Simulation summary

rutile (titanium dioxide), iron atom occupying a titanium lattice site (Fe_Ti), charge +1, spin 3/2, about C2v symmetry, nucleus: Ti with 6 O at 1.92 to 2.02 Å, 2.94 Å from the atom with the most spin, mean of 2 alike; hybrid DFT (HSE06) (remark: hardly checked against measurements for such a metal; this charge is never the stable one; the ground state is unsure); ⁴⁷Ti Fermi contact term a_iso -2.62 MHz; ⁴⁷Ti anisotropic hyperfine coupling b (A∥ = a + 2b) -0.41 MHz